Within r²SCAN, HfZr$_{4}$N$_{5}$ in #194 is found to have a density ρ of 8.51 g/cc, a signed distance to the hull of all other phases (positive above) of 41 meV per atom, a cohesive energy (E$_{coh}$) of 7.23 eV/atom and a DOS at the Fermi level of 0.30 per eV per atom.

In experiments on DyOF (phase not stated), the density is 8.18 g/cm³. Within r²SCAN, rhombohedral dysprosium oxyfluoride is found to have a density ρ of 8.40 g/cc and a signed distance to the hull of all other phases (positive above) of -34 meV per atom.

Within r2SCAN+U, Ni2Ge3O8 in R-3m is found to have a density ρ of 5.48 g/cc and a signed distance to the hull of all other phases (positive above) of 103 meV per atom.

InGeS in #166 was studied in vdW-DF3-opt2, where its density ρ equals 4.74 g/cc, its signed distance to the hull of all other phases (positive above) equals 23 meV per atom and its DOS at the Fermi level equals 0.00 per eV per atom.

Sr$_{3}$CaO$_{4}$ in #44 was studied in r²SCAN, where its density ρ equals 3.94 g/cc, its signed distance to the hull of all other phases (positive above) equals 112 meV per atom and its cohesive energy (E$_{coh}$) equals 5.28 eV/atom.

Within r²SCAN, Fe$_{7}$Ir in #229 is found to have a density ρ of 9.92 g/cc, a signed distance to the hull of all other phases (positive above) of -5 meV per atom and a cohesive energy (E$_{coh}$) of 5.06 eV/atom.

Within r²SCAN, Y$_{3}$AgAl$_{3}$ in #12 is found to have a density ρ of 4.55 g/cc, a signed distance to the hull of all other phases (positive above) of 19 meV per atom, a cohesive energy (E$_{coh}$) of 4.18 eV/atom and a DOS at the Fermi level of 0.60 per eV per atom.

Zn4Se3S in P-43m was studied in r²SCAN, where its density ρ equals 5.02 g/cc, its signed distance to the hull of all other phases (positive above) equals 7 meV per atom and its cohesive energy (E$_{coh}$) equals 2.93 eV/atom.